Computed values

[HSE06] TiRu5Al4 (space group P4/mmm), at p = 5 GPa: calculated band gap = 0.0 eV
[HSEsol] Y2ZrN3 (space group P-3m1): calculated band gap = 0.0 eV